Relaxed structures from a DFT study of a Si vacancy near the interface of SiO2 on 4H-SiC(11-20)

They can include metastable forms and reference structures, such as a clean host or a free molecule. Learned potentials proposed many of the starting structures, and made any amorphous part.

A periodic cell (C160H8O114Si211, charge -3, net moment 1 μB), relaxed in HSE06:
493
Lattice="10.6618 10.0772 0 -10.6618 10.0772 0 0.455 0.5969 26.1351" pbc="T T T"
C -2.558 12.191 0.538
C 8.102 12.19 0.54
C -4.246 9.516 0.622
C 6.414 9.519 0.621
Si -7.862 10.226 0.64
Si 2.8 10.224 0.64
C -7.838 12.15 0.594
C 2.825 12.151 0.595
Si 4.571 5.183 0.739
C -6.111 7.073 0.668
C 4.55 7.074 0.666
Si -4.318 7.618 0.68
Si 6.345 7.617 0.679
Si -2.545 10.286 0.734
Si 8.115 10.282 0.736
Si 4.571 15.262 0.742
Si 1.023 2.632 0.787
C 0.933 4.527 0.791
C -4.327 4.593 0.837
Si -0.74 5.348 0.809
C -0.613 7.218 0.752
C -9.584 9.511 0.761
C 1.077 9.511 0.761
Si 1.023 12.712 0.787
Si -4.333 12.804 0.786
Si 6.328 12.8 0.789
C 0.936 14.606 0.79
C -4.326 14.673 0.817
Si -0.743 15.426 0.806
C -0.613 17.296 0.75
Si 1.175 7.667 0.91
Si 1.173 17.744 0.908
Si 0.126 0.166 2.241
Si -1.642 2.725 2.158
C 3.683 4.547 2.246
C -3.389 7.102 2.229
C 7.271 7.106 2.224
C -6.988 9.612 2.202
C 3.673 9.612 2.202
C -1.647 9.655 2.238
C 9.015 9.655 2.239
Si -5.213 10.224 2.175
Si 0.127 10.245 2.239
Si 5.449 10.219 2.177
Si -6.963 12.742 2.202
Si 3.696 12.74 2.201
Si -1.645 12.806 2.16
C 0.117 2.051 2.27
C -1.637 4.616 2.281
Si -3.411 5.221 2.328
Si 1.913 5.156 2.307
Si -6.943 7.71 2.265
Si 3.723 7.705 2.269
Si -1.614 7.769 2.251
C -5.2 12.109 2.261
C 0.118 12.129 2.269
C 5.46 12.11 2.266
C 3.684 14.625 2.251
C -1.635 14.695 2.274
Si 1.909 15.235 2.306
Si -3.417 15.297 2.32
Si -1.618 17.843 2.252
C 1.985 7.028 2.382
C 1.985 17.106 2.382
C -4.303 9.605 3.725
C 6.355 9.614 3.726
C -7.871 12.132 3.743
C 2.791 12.133 3.743
C -2.53 12.162 3.726
C 8.132 12.162 3.727
Si 1.015 2.678 3.808
C -4.312 4.57 3.821
C 1.008 4.559 3.822
Si -0.751 5.21 3.82
Si 4.587 5.189 3.804
C -6.047 7.094 3.779
C -0.745 7.111 3.789
C 4.615 7.094 3.779
Si -4.281 7.728 3.776
Si 1.04 7.715 3.84
Si 6.385 7.721 3.79
C -9.634 9.606 3.77
C 1.027 9.606 3.769
Si -7.861 10.243 3.762
Si 2.801 10.239 3.762
Si -2.537 10.273 3.773
Si 8.124 10.266 3.776
Si -4.317 12.766 3.803
Si 1.009 12.755 3.809
Si 6.35 12.756 3.795
C -4.306 14.65 3.79
C 1.015 14.636 3.823
Si -0.761 15.287 3.824
Si 4.579 15.273 3.794
C -0.745 17.19 3.787
Si 1.032 17.793 3.838
Si 0.13 0.164 5.321
C 0.129 2.057 5.331
Si -1.643 2.689 5.304
C -1.643 4.578 5.337
C 3.669 4.575 5.315
Si -3.417 5.205 5.347
Si 1.922 5.198 5.345
C -3.406 7.099 5.313
C 7.256 7.098 5.308
Si -6.965 7.72 5.316
Si -1.636 7.732 5.326
Si 3.716 7.711 5.33
C -6.974 9.602 5.293
C -1.648 9.619 5.302
C 3.689 9.609 5.292
C 9.014 9.623 5.303
Si -5.201 10.243 5.288
Si 0.132 10.244 5.319
Si 5.465 10.243 5.295
C -5.202 12.105 5.308
C 0.126 12.131 5.329
C 5.459 12.142 5.313
Si -6.962 12.767 5.301
Si -1.653 12.777 5.311
Si 3.683 12.758 5.3
C 3.689 14.649 5.319
C -1.646 14.655 5.328
Si 1.913 15.278 5.347
Si -1.65 17.8 5.333
C 1.926 7.096 5.351
Si -3.449 15.264 5.391
C 1.925 17.172 5.351
C -6.075 7.095 6.843
C 4.596 7.094 6.842
Si -4.303 7.728 6.848
C -4.312 9.607 6.83
C 1.023 9.609 6.85
C 6.344 9.627 6.813
Si -7.86 10.247 6.84
Si 2.803 10.237 6.842
Si -2.541 10.257 6.844
C -7.861 12.137 6.834
C -2.541 12.134 6.835
C 2.793 12.135 6.833
C 8.127 12.144 6.837
C -4.356 14.601 6.762
Si 1.031 2.69 6.868
C -4.309 4.572 6.869
C 1.026 4.576 6.874
Si -0.743 5.207 6.868
Si 4.651 5.183 6.868
C -0.744 7.103 6.855
Si 1.038 7.72 6.875
Si 6.397 7.692 6.893
C -9.634 9.617 6.85
Si 8.122 10.238 6.853
Si -4.315 12.826 6.862
Si 1.011 12.765 6.871
Si 6.349 12.756 6.859
C 1.029 14.652 6.865
Si -0.773 15.3 6.859
Si 4.578 15.279 6.86
C -0.741 17.189 6.851
Si 1.02 17.803 6.875
C 0.138 2.077 8.405
Si -1.643 2.684 8.385
C -1.64 4.576 8.392
C 3.699 4.57 8.392
Si -3.413 5.205 8.398
Si 1.944 5.201 8.406
C -3.409 7.098 8.379
C 1.927 7.099 8.399
C 7.276 7.239 8.374
Si -6.97 7.725 8.376
Si -1.635 7.729 8.387
Si 3.721 7.704 8.375
C -6.974 9.609 8.375
C -1.649 9.613 8.378
C 3.688 9.606 8.374
C 9.045 9.642 8.378
Si 0.129 10.244 8.39
Si 5.472 10.229 8.375
Si -5.199 10.261 8.376
Si 10.795 10.259 8.39
C -5.199 12.134 8.394
C 0.127 12.127 8.405
C 5.457 12.138 8.392
Si -6.959 12.772 8.376
Si -1.675 12.768 8.385
Si 3.682 12.757 8.374
C -1.451 14.587 8.394
C 3.688 14.648 8.39
Si 1.906 15.282 8.406
C 1.921 17.179 8.399
Si -1.683 17.796 8.386
Si 1.026 2.694 9.947
C -4.302 4.573 9.933
C 1.031 4.579 9.943
Si -0.738 5.206 9.918
Si 4.659 5.182 9.916
C -6.069 7.093 9.897
C -0.736 7.101 9.918
C 4.603 7.09 9.896
Si -4.296 7.729 9.909
Si 1.041 7.723 9.927
Si 6.405 7.686 9.861
C -9.642 9.624 9.929
C -4.317 9.609 9.916
C 1.015 9.615 9.929
C 6.339 9.627 9.93
Si -7.867 10.246 9.912
Si 2.796 10.235 9.909
Si 8.118 10.235 9.902
Si -2.545 10.255 9.913
C -7.87 12.134 9.903
C -2.547 12.133 9.925
C 2.785 12.132 9.901
C 8.12 12.143 9.921
Si -4.319 12.826 9.935
Si 1.007 12.769 9.944
Si 6.344 12.756 9.934
Si -0.766 15.299 9.929
Si 4.584 15.278 9.922
C -0.734 17.188 9.92
Si 1.022 17.807 9.927
C 1.035 14.655 9.953
C -4.347 14.601 10.054
C -3.379 7.1 11.438
C 7.285 7.099 11.444
Si -6.96 7.711 11.42
Si -1.609 7.735 11.449
Si 3.722 7.701 11.406
C -1.654 9.618 11.447
C 9.008 9.622 11.447
Si 5.445 10.25 11.441
Si -6.98 12.765 11.429
Si -1.668 12.776 11.447
Si 3.666 12.756 11.426
Si -3.431 15.265 11.421
Si -1.623 17.804 11.443
C 0.111 2.081 11.508
Si -1.659 2.688 11.452
C -1.627 4.578 11.452
C 3.678 4.565 11.464
Si -3.403 5.205 11.457
Si 1.938 5.206 11.476
C 1.934 7.103 11.459
C -6.985 9.593 11.451
C 3.679 9.601 11.451
Si -5.222 10.252 11.451
Si 0.119 10.259 11.463
C -5.224 12.113 11.49
C 5.44 12.149 11.482
C 0.108 12.155 11.508
C 3.698 14.639 11.46
C -1.628 14.655 11.464
Si 1.929 15.286 11.474
C 1.932 17.179 11.458
Si 0.118 20.334 11.461
C -6.008 7.033 12.892
C 4.654 7.033 12.893
Si -4.275 7.739 12.942
Si 6.391 7.731 12.93
C -7.931 12.111 12.911
C 2.73 12.11 12.907
C -4.282 4.57 13.017
Si -0.712 5.23 12.96
Si 4.607 5.151 12.985
C -0.706 7.112 12.996
Si 1.079 7.743 12.997
C -4.353 9.62 12.983
C 0.998 9.62 13.002
C 6.304 9.63 12.982
Si -7.896 10.234 12.976
Si -2.579 10.23 12.972
Si 2.767 10.228 12.973
Si 8.082 10.222 12.969
C -2.58 12.123 12.99
C 8.081 12.124 12.988
Si -4.34 12.771 13.02
Si 1.011 12.801 13.05
Si 6.327 12.763 13.027
Si 4.6 15.235 12.994
Si -0.722 15.307 12.958
C -0.706 17.19 12.999
Si 1.069 17.82 12.998
C 0.999 19.697 13.002
Si 1.017 2.724 13.053
C 1.072 4.622 13.051
C -4.278 14.647 13.06
C 1.08 14.699 13.05
Si -1.687 2.731 14.427
Si -6.801 7.684 14.382
Si 3.864 7.683 14.377
Si -7.091 12.676 14.423
Si 3.566 12.672 14.419
Si -1.69 12.813 14.429
C -1.629 4.612 14.472
Si -3.377 5.303 14.488
C -3.399 7.161 14.496
C 2.078 7.21 14.525
C 7.261 7.165 14.501
Si -1.639 7.704 14.51
C -6.944 9.524 14.474
C 3.715 9.526 14.474
C -1.674 9.558 14.456
C 8.987 9.558 14.456
Si 0.033 10.22 14.495
Si 10.694 10.218 14.493
C -1.625 14.692 14.482
Si -3.387 15.378 14.506
C 2.079 17.287 14.524
Si -1.642 17.777 14.51
C 0.055 2.039 14.584
C 3.723 4.502 14.587
Si 1.995 5.327 14.585
Si -5.215 10.227 14.559
Si 5.445 10.222 14.558
C -5.304 12.121 14.557
C 0.057 12.118 14.584
C 5.353 12.121 14.558
C 3.724 14.576 14.58
Si 1.989 15.406 14.584
H -2.169 9.936 15.357
H 8.491 9.935 15.357
H -7.775 12.168 15.63
H 2.879 12.17 15.626
O -5.903 7.272 15.726
O 4.753 7.282 15.73
O 0.961 5.071 15.821
O -0.967 6.927 15.843
O -7.603 9.484 15.784
O -4.466 9.473 15.824
O 3.053 9.492 15.782
O 6.194 9.478 15.826
O -5.166 12.784 15.848
O 0.967 15.149 15.824
O -0.96 17.007 15.846
O -4.233 5.013 15.853
Si -0.644 5.321 15.894
Si 1.786 8.418 15.936
O 0.557 9.469 15.852
O 5.477 12.772 15.856
O -4.229 15.117 15.896
Si -0.642 15.4 15.897
Si 1.785 18.494 15.937
O 0.561 19.549 15.852
O 0.333 2.439 15.975
Si -4.369 7.83 15.953
Si 6.291 7.831 15.952
O -2.2 12.424 15.963
O 8.453 12.426 15.959
O 0.341 12.516 15.974
Si -5.665 14.366 15.969
Si 4.989 14.357 15.968
Si -0.975 2.823 16.92
Si -0.967 12.901 16.921
O -1.056 4.438 17.206
O -1.043 14.516 17.213
O 1.668 7.641 17.344
O 1.67 17.717 17.344
O 4.353 4.585 17.417
O -3.738 7.51 17.425
O 6.924 7.521 17.428
O 4.365 14.673 17.417
O -0.976 2.097 18.332
O -0.964 12.172 18.333
Si 1.718 7.811 18.938
Si -3.511 8.131 18.91
Si 7.15 8.137 18.911
Si 1.72 17.886 18.938
O -2.07 8.88 18.989
O 8.591 8.889 18.991
Si -6.118 14.357 18.974
Si 4.55 14.36 18.975
O -7.37 8.05 19.243
O 3.289 8.053 19.244
O -4.816 9.061 19.166
O 5.845 9.066 19.171
O -6.657 12.894 19.307
O 4.005 12.897 19.3
O 0.613 8.925 19.352
O -4.56 14.414 19.373
O 6.108 14.411 19.371
O 0.614 18.999 19.353
O -6.957 10.443 19.632
O 3.706 10.447 19.626
O 1.386 6.488 19.823
O 1.391 16.562 19.822
Si -1.341 2.138 19.896
O 3.723 5.325 19.868
Si -6.266 9.034 19.869
Si 4.394 9.037 19.87
Si -1.339 12.217 19.894
O 3.732 15.405 19.87
Si -0.839 9.226 20.003
Si -0.837 19.304 20.004
O -3.475 7.083 20.133
O 7.19 7.087 20.133
O -2.887 12.565 20.137
O 7.773 12.558 20.144
O 1.72 2.009 20.274
Si -7.354 11.832 20.265
Si 3.309 11.834 20.26
O 1.721 12.086 20.271
O -0.985 10.76 20.446
O 9.687 10.763 20.447
Si -3.791 13.789 20.649
O -0.488 3.222 20.729
O -0.485 13.295 20.734
Si 6.874 13.788 20.652
Si 2.457 5.722 20.776
Si 2.462 15.798 20.776
Si 0.991 3.001 21.319
O -2.931 4.885 21.333
Si 0.995 13.076 21.319
O -2.936 14.963 21.332
O 1.739 4.426 21.396
O -0.929 8.442 21.402
O -6.078 8.668 21.43
O 4.574 8.673 21.432
O 1.746 14.5 21.394
O -0.929 18.52 21.403
Si -3.491 6.371 21.583
Si -3.493 16.451 21.581
O -6.925 11.86 21.817
O 3.74 11.865 21.811
O -4.84 13.316 21.757
O 5.819 13.324 21.758
O 3.016 6.625 22.001
O 3.02 16.701 22.002
O -5.006 6.386 22.16
O 5.652 6.391 22.155
Si -6.261 7.382 22.393
Si 4.397 7.385 22.393
O -2.55 7.029 22.714
Si -5.649 12.294 22.688
Si 5.014 12.296 22.686
O -2.553 17.108 22.714
O 1.011 2.33 22.797
Si -1.67 8.374 22.829
O 1.022 12.405 22.797
Si -1.671 18.453 22.83
O -4.745 11.018 23.015
O 5.92 11.022 23.012
O -2.667 9.595 23.144
O 7.995 9.599 23.144
O -6.275 7.888 23.919
O 4.383 7.889 23.918
O -0.532 8.289 23.979
Si -3.456 10.751 23.956
Si 7.207 10.754 23.955
O -2.569 12.108 23.957
O 8.093 12.113 23.955
O -6.129 12.994 24.043
O 4.535 12.996 24.043
O -0.532 18.368 23.979
O -0.618 3.777 24.073
O -0.614 13.847 24.07
Si 0.862 3.144 24.186
Si 0.866 13.22 24.186
O 2.229 4.023 24.357
O 2.233 14.102 24.358
O -3.052 14.639 24.448
O -3.061 4.562 24.463
Si -2.009 3.308 24.787
Si -2.008 13.385 24.784
Si 3.641 3.665 25.148
Si 3.642 13.742 25.148
Si -6.705 8.345 25.401
Si 3.957 8.344 25.402
Si -0.362 8.977 25.43
O -4.175 10.467 25.402
O 6.487 10.478 25.402
Si -0.363 19.054 25.431
O 4.317 5.092 25.546
Si -2.892 5.786 25.541
O -3.215 7.404 25.483
O 7.45 7.41 25.476
O -6.793 9.981 25.496
O 3.868 9.981 25.495
O -1.52 10.106 25.542
O 9.142 10.11 25.541
Si -2.891 15.867 25.529
O 0.767 2.454 25.646
O 0.959 9.954 25.553
O 0.773 12.529 25.646
O 4.324 15.167 25.551
O 0.959 20.032 25.553
O -1.284 5.642 25.706
O 2.466 7.744 25.718
H -4.637 12.969 25.743
O -1.281 15.722 25.697
O 2.469 17.821 25.718
H 6.017 12.972 25.75
H 1.914 5.523 26.058
H 1.917 15.602 26.056

A periodic cell (C160H8O114Si211, charge -4), relaxed in HSE06:
493
Lattice="10.6618 10.0772 0 -10.6618 10.0772 0 0.455 0.5969 26.1351" pbc="T T T"
C -2.558 12.192 0.54
C 8.102 12.189 0.542
C -4.246 9.518 0.625
C 6.414 9.518 0.624
Si -7.862 10.226 0.644
Si 2.8 10.224 0.643
C -7.838 12.15 0.595
C 2.825 12.151 0.597
Si 4.572 5.183 0.744
C -6.111 7.074 0.668
C 4.55 7.074 0.667
Si -4.318 7.619 0.683
Si 6.346 7.616 0.685
Si -2.545 10.288 0.739
Si 8.116 10.28 0.741
Si 4.57 15.262 0.745
Si 1.023 2.633 0.791
C 0.933 4.528 0.792
C -4.327 4.593 0.838
Si -0.74 5.348 0.812
C -0.613 7.219 0.752
C -9.584 9.51 0.763
C 1.077 9.511 0.762
Si 1.021 12.712 0.793
Si -4.334 12.805 0.791
Si 6.328 12.8 0.792
C 0.935 14.607 0.791
C -4.326 14.674 0.82
Si -0.743 15.424 0.815
C -0.613 17.296 0.753
Si 1.175 7.667 0.912
Si 1.172 17.743 0.912
Si 0.126 0.164 2.245
Si -1.642 2.723 2.162
C 3.683 4.547 2.248
C -3.389 7.103 2.229
C 7.271 7.105 2.227
C -6.988 9.612 2.204
C 3.672 9.612 2.203
C -1.647 9.655 2.239
C 9.015 9.654 2.24
Si -5.213 10.225 2.181
Si 0.126 10.246 2.243
Si 5.448 10.218 2.181
Si -6.963 12.742 2.207
Si 3.696 12.741 2.205
Si -1.646 12.807 2.168
C 0.117 2.049 2.271
C -1.638 4.616 2.28
Si -3.41 5.221 2.329
Si 1.913 5.155 2.31
Si -6.944 7.71 2.268
Si 3.723 7.705 2.273
Si -1.615 7.771 2.253
C -5.2 12.109 2.264
C 0.118 12.129 2.272
C 5.459 12.109 2.265
C 3.684 14.625 2.251
C -1.634 14.696 2.28
Si 1.908 15.234 2.311
Si -3.416 15.296 2.328
Si -1.618 17.84 2.26
C 1.984 7.027 2.383
C 1.985 17.105 2.383
C -4.302 9.605 3.726
C 6.355 9.613 3.725
C -7.872 12.131 3.744
C 2.79 12.133 3.743
C -2.53 12.161 3.727
C 8.132 12.16 3.727
Si 1.014 2.676 3.811
C -4.308 4.57 3.819
C 1.003 4.557 3.821
Si -0.753 5.21 3.821
Si 4.587 5.187 3.811
C -6.046 7.094 3.779
C -0.747 7.111 3.789
C 4.614 7.094 3.78
Si -4.281 7.73 3.778
Si 1.038 7.716 3.842
Si 6.386 7.719 3.797
C -9.634 9.604 3.771
C 1.026 9.605 3.769
Si -7.862 10.242 3.766
Si 2.799 10.24 3.765
Si -2.536 10.276 3.778
Si 8.124 10.262 3.781
Si -4.315 12.768 3.81
Si 1.007 12.757 3.816
Si 6.35 12.756 3.796
C 1.017 14.635 3.824
C -4.305 14.65 3.794
Si -0.762 15.283 3.841
Si 4.583 15.273 3.795
C -0.745 17.188 3.79
Si 1.031 17.789 3.843
Si 0.128 0.16 5.325
C 0.128 2.054 5.331
Si -1.644 2.686 5.306
C -1.644 4.576 5.336
C 3.657 4.574 5.312
Si -3.417 5.204 5.348
Si 1.916 5.197 5.345
C -3.406 7.099 5.313
C 1.922 7.094 5.349
C 7.254 7.098 5.311
Si -6.967 7.719 5.319
Si -1.637 7.735 5.328
Si 3.712 7.712 5.331
C -6.973 9.601 5.294
C -1.649 9.62 5.304
C 3.687 9.61 5.29
C 9.014 9.619 5.304
Si -5.2 10.246 5.292
Si 0.131 10.246 5.323
Si 5.463 10.245 5.295
C -5.203 12.106 5.31
C 0.127 12.131 5.331
C 5.459 12.143 5.31
Si -6.962 12.768 5.305
Si -1.654 12.783 5.322
Si 3.684 12.76 5.302
C 3.698 14.65 5.313
C -1.644 14.654 5.338
Si -1.648 17.789 5.345
Si -3.445 15.263 5.408
Si 1.918 15.274 5.352
C 1.927 17.171 5.351
C -6.073 7.095 6.843
C 4.586 7.095 6.84
Si -4.303 7.731 6.85
C -4.309 9.609 6.831
C 1.024 9.604 6.848
C 6.339 9.63 6.809
Si -7.862 10.245 6.842
Si 2.802 10.238 6.843
Si -2.537 10.27 6.85
C -7.863 12.135 6.834
C -2.538 12.141 6.84
C 2.797 12.134 6.831
C 8.126 12.141 6.837
C -4.384 14.603 6.753
Si 1.03 2.688 6.87
C -4.307 4.571 6.868
C 1.021 4.574 6.873
Si -0.746 5.206 6.869
Si 4.64 5.184 6.867
C -0.746 7.101 6.854
Si 1.036 7.72 6.875
Si 6.388 7.693 6.896
C -9.634 9.614 6.851
Si 8.12 10.232 6.855
Si -4.309 12.834 6.87
Si 1.012 12.77 6.88
Si 6.349 12.754 6.859
C 1.048 14.652 6.853
Si -0.782 15.266 6.917
Si 4.579 15.278 6.86
C -0.74 17.178 6.854
Si 1.013 17.794 6.878
C 0.136 2.073 8.405
Si -1.644 2.681 8.385
C -1.641 4.574 8.392
C 3.689 4.57 8.391
Si -3.414 5.204 8.398
Si 1.938 5.2 8.406
C -3.409 7.097 8.379
C 1.921 7.098 8.399
C 7.255 7.26 8.374
Si -6.973 7.723 8.376
Si -1.637 7.733 8.387
Si 3.716 7.704 8.375
C -6.973 9.608 8.375
C -1.646 9.612 8.378
C 3.686 9.605 8.374
C 9.041 9.634 8.377
Si 0.134 10.249 8.39
Si 5.471 10.227 8.375
Si -5.199 10.265 8.377
Si 10.789 10.252 8.39
C -5.201 12.136 8.395
C 0.135 12.111 8.405
C 5.458 12.137 8.392
Si -6.959 12.773 8.376
Si -1.655 12.839 8.386
Si 3.682 12.756 8.374
C -1.494 14.607 8.394
C 3.693 14.646 8.39
Si 1.903 15.273 8.406
C 1.923 17.175 8.399
Si -1.691 17.771 8.385
Si 1.025 2.691 9.945
C -4.301 4.571 9.934
C 1.026 4.577 9.944
Si -0.74 5.206 9.918
Si 4.648 5.183 9.918
C -6.068 7.092 9.897
C -0.738 7.1 9.918
C 4.593 7.091 9.897
Si -4.297 7.732 9.908
Si 1.039 7.723 9.927
Si 6.396 7.686 9.858
C -9.643 9.62 9.928
C -4.315 9.611 9.915
C 1.016 9.61 9.931
C 6.334 9.63 9.934
Si -7.87 10.244 9.91
Si 2.795 10.236 9.909
Si 8.116 10.229 9.899
Si -2.542 10.268 9.907
C -7.872 12.132 9.902
C -2.544 12.14 9.92
C 2.789 12.13 9.902
C 8.12 12.14 9.921
Si -4.313 12.834 9.929
Si 1.007 12.774 9.935
Si 6.344 12.754 9.933
Si -0.778 15.266 9.871
Si 4.584 15.276 9.922
C -0.734 17.177 9.916
Si 1.015 17.797 9.924
C 1.052 14.656 9.964
C -4.376 14.603 10.065
Si -1.66 2.685 11.45
C -3.379 7.1 11.437
C 7.282 7.099 11.439
Si -6.962 7.71 11.418
Si -1.611 7.738 11.446
Si 3.717 7.702 11.405
C -6.984 9.593 11.449
C -1.655 9.619 11.445
C 9.007 9.617 11.444
Si -5.222 10.254 11.447
Si 5.443 10.252 11.441
Si -6.981 12.765 11.426
Si -1.669 12.782 11.436
Si 3.666 12.758 11.425
Si -3.428 15.264 11.404
Si -1.621 17.793 11.43
C 0.109 2.078 11.507
C -1.629 4.576 11.452
C 3.665 4.564 11.467
Si -3.403 5.205 11.457
Si 1.931 5.205 11.477
C 1.93 7.101 11.46
C 3.677 9.601 11.452
Si 0.119 10.262 11.459
C -5.225 12.113 11.489
C 0.108 12.155 11.506
C 5.44 12.15 11.485
C 3.706 14.639 11.465
C -1.627 14.654 11.453
Si 1.933 15.282 11.468
C 1.933 17.178 11.457
Si 0.115 20.329 11.457
C -6.007 7.033 12.892
C 4.653 7.032 12.891
Si -4.276 7.74 12.94
Si 6.391 7.729 12.923
C -7.933 12.109 12.91
C 2.73 12.111 12.907
Si -0.724 15.303 12.941
Si 1.016 2.722 13.05
C -4.279 4.57 13.019
Si 4.607 5.149 12.978
Si -0.714 5.23 12.959
C -0.708 7.112 12.995
Si 1.076 7.744 12.994
C -4.353 9.619 12.981
C 0.997 9.62 13.002
C 6.303 9.629 12.982
Si -7.896 10.233 12.972
Si -2.579 10.233 12.967
Si 2.766 10.229 12.971
Si 8.082 10.218 12.963
C -2.581 12.122 12.988
C 8.081 12.121 12.987
Si -4.339 12.772 13.014
Si 1.01 12.802 13.043
Si 6.327 12.762 13.026
C 1.081 14.699 13.049
Si 4.603 15.235 12.992
C -0.706 17.188 12.995
Si 1.068 17.817 12.992
C 0.999 19.695 13.001
C 1.066 4.621 13.053
C -4.279 14.646 13.057
Si -1.688 2.729 14.424
Si -6.802 7.684 14.378
Si 3.864 7.681 14.373
Si -7.091 12.676 14.419
Si 3.566 12.672 14.417
Si -1.691 12.814 14.422
C -1.63 4.611 14.473
Si -3.377 5.303 14.487
C -3.399 7.161 14.495
C 2.077 7.21 14.524
C 7.26 7.164 14.497
Si -1.64 7.705 14.507
C -6.944 9.524 14.471
C 3.714 9.525 14.473
C -1.675 9.558 14.454
C 8.986 9.556 14.452
Si 0.032 10.221 14.491
Si 10.693 10.215 14.489
C -1.624 14.692 14.476
Si -3.387 15.375 14.498
C 2.079 17.287 14.522
Si -1.642 17.774 14.502
C 0.053 2.037 14.582
C 3.722 4.502 14.584
Si 1.994 5.326 14.582
Si -5.215 10.229 14.554
Si 5.446 10.22 14.555
C -5.305 12.122 14.553
C 0.056 12.118 14.581
C 5.353 12.12 14.557
C 3.725 14.577 14.58
Si 1.987 15.404 14.578
H -2.17 9.938 15.354
H 8.489 9.931 15.353
H -7.773 12.169 15.629
H 2.883 12.171 15.626
O -5.904 7.274 15.726
O 4.752 7.282 15.729
O 0.962 5.072 15.822
O -0.967 6.927 15.843
O -7.604 9.485 15.782
O -4.467 9.475 15.823
O 3.052 9.492 15.782
O 6.193 9.476 15.826
O -5.165 12.785 15.846
O 0.968 15.151 15.823
O -0.961 17.008 15.843
O -4.234 5.015 15.855
Si -0.643 5.322 15.89
Si -4.371 7.833 15.947
Si 6.292 7.829 15.945
Si 1.785 8.419 15.93
O 0.556 9.47 15.851
O 5.479 12.772 15.856
O -4.227 15.12 15.895
Si -0.642 15.4 15.887
Si 1.784 18.495 15.929
O 0.561 19.55 15.851
O 0.333 2.438 15.975
O -2.2 12.425 15.961
O 8.453 12.426 15.958
O 0.342 12.517 15.972
Si -5.663 14.367 15.961
Si 4.988 14.357 15.963
Si -0.975 2.824 16.916
Si -0.966 12.906 16.914
O -1.054 4.439 17.206
O -1.042 14.519 17.209
O 1.668 7.644 17.342
O 1.67 17.72 17.341
O 4.356 4.586 17.414
O -3.74 7.515 17.424
O 6.921 7.522 17.427
O 4.366 14.67 17.417
O -0.98 2.099 18.331
O -0.963 12.179 18.33
Si 1.72 7.812 18.933
Si -3.512 8.133 18.907
Si 7.15 8.137 18.907
Si 1.72 17.887 18.933
O -2.07 8.883 18.99
O 8.591 8.89 18.992
Si -6.114 14.359 18.968
Si 4.552 14.358 18.973
O -7.37 8.051 19.242
O 3.291 8.052 19.242
O -4.816 9.065 19.168
O 5.846 9.069 19.172
O -6.649 12.894 19.306
O 4.012 12.894 19.304
O 0.614 8.926 19.352
O -4.557 14.418 19.373
O 6.11 14.411 19.373
O 0.614 18.999 19.353
O -6.959 10.444 19.632
O 3.701 10.445 19.628
O 1.389 6.49 19.82
O 1.393 16.563 19.819
Si -1.34 2.14 19.894
O 3.725 5.323 19.865
Si -6.267 9.036 19.869
Si 4.394 9.037 19.869
Si -1.337 12.221 19.889
O 3.733 15.401 19.87
Si -0.837 9.23 20.002
Si -0.837 19.305 20.003
O -3.476 7.085 20.13
O 7.189 7.09 20.132
O -2.885 12.568 20.136
O 7.775 12.56 20.151
O 1.725 2.014 20.274
Si -7.35 11.835 20.265
Si 3.311 11.834 20.263
O 1.724 12.09 20.273
O -0.982 10.765 20.441
O 9.689 10.764 20.444
Si -3.788 13.793 20.649
O -0.484 3.222 20.728
O -0.484 13.299 20.732
Si 6.874 13.789 20.655
Si 2.46 5.723 20.772
Si 2.463 15.8 20.774
Si 0.993 3.004 21.319
O -2.932 4.888 21.334
Si 0.995 13.08 21.32
O -2.933 14.967 21.331
O 1.739 4.43 21.395
O -0.927 8.449 21.404
O -6.081 8.671 21.43
O 4.576 8.673 21.431
O 1.745 14.504 21.395
O -0.928 18.523 21.404
Si -3.491 6.376 21.581
Si -3.492 16.454 21.58
O -6.92 11.863 21.816
O 3.743 11.862 21.813
O -4.837 13.32 21.757
O 5.818 13.326 21.761
O 3.019 6.626 21.999
O 3.021 16.704 22
O -5.006 6.391 22.159
O 5.654 6.392 22.156
Si -6.262 7.386 22.395
Si 4.398 7.387 22.395
O -2.55 7.034 22.71
Si -5.645 12.298 22.69
Si 5.015 12.297 22.69
O -2.552 17.111 22.712
O 1.014 2.333 22.797
Si -1.669 8.38 22.831
O 1.02 12.409 22.798
Si -1.669 18.456 22.833
O -4.741 11.023 23.018
O 5.923 11.024 23.014
O -2.667 9.6 23.144
O 7.996 9.6 23.143
O -6.278 7.891 23.919
O 4.382 7.891 23.919
O -0.533 8.292 23.981
Si -3.452 10.756 23.961
Si 7.21 10.754 23.96
O -2.566 12.113 23.958
O 8.094 12.114 23.957
O -6.129 13 24.042
O 4.533 12.997 24.045
O -0.532 18.37 23.981
O -0.617 3.775 24.074
O -0.614 13.85 24.072
Si 0.864 3.146 24.189
Si 0.866 13.223 24.189
O 2.231 4.025 24.357
O 2.234 14.104 24.357
O -3.051 14.643 24.45
O -3.059 4.562 24.463
Si -2.008 3.308 24.792
Si -2.007 13.389 24.791
Si 3.641 3.667 25.152
Si 3.641 13.743 25.153
Si -6.706 8.346 25.404
Si 3.957 8.344 25.406
Si -0.364 8.978 25.434
O -4.174 10.472 25.404
O 6.487 10.477 25.403
Si -0.365 19.053 25.436
O 4.318 5.094 25.548
Si -2.892 5.787 25.544
O -3.215 7.405 25.483
O 7.45 7.411 25.478
O -6.793 9.982 25.497
O 3.868 9.982 25.496
O -1.523 10.108 25.542
O 9.139 10.109 25.541
Si -2.891 15.867 25.535
O 0.769 2.454 25.647
O 0.957 9.957 25.554
O 0.774 12.531 25.646
O 4.324 15.168 25.551
O 0.957 20.033 25.556
O -1.283 5.642 25.706
O 2.466 7.746 25.717
H -4.636 12.971 25.746
H 6.02 12.974 25.75
O -1.28 15.722 25.702
O 2.467 17.822 25.718
H 1.914 5.524 26.059
H 1.916 15.603 26.058
